We ran r2SCAN on trigonal Fe₂Co₃Al [P3̄m1, trigonal] and found that its net magnetization is 1.67 μB/atom. We ran PBEsol on orthorhombic BaPbSn₂O₆ [Pmm2, orthorhombic] (-3% biaxial strain in the (010) plane) and found that its strain energy is 26.43 meV per atom and its direction-averaged in-plane stress σip (positive for tension) is -10.53 GPa.